{"compound": "orthorhombic PAsO4", "space_group": "Pnma, #62", "method": "PBE+rVV10L", "hole mass (harmonic mean over directions) [m_e]": 3.099}
{"compound": "rhombohedral Y2O3", "space_group": "R-3c, #167", "system": "ε_biax = -1.6% in the (11-20) plane", "method": "WC", "remark": "doubtful", "hole mass (harmonic mean over directions) [m_e]": 1.691}
{"compound": "monoclinic SnGe4Si", "space_group": "C2, #5", "system": "sheared by +1.8% between the [100] and [010] axes", "method": "mBJ", "calculated band gap [eV]": 0.65}
{"compound": "tetragonal Sr2CaZr2O7", "space_group": "I4mm, #107", "method": "PBE+U", "mean electron effective mass [electron masses]": 0.53}